Computed values

hexagonal HfSc [P-6m2, hexagonal] by DFT-r2SCAN → magnitude of CQ(Hf) 1659 MHz, highest ν_NQR(Hf) 356 MHz
tetragonal Ga3Rh4La2Ca [P-4m2, tetragonal] by DFT-r2SCAN → magnitude of CQ(La) 28.3 MHz, highest ν_NQR(La) 6.06 MHz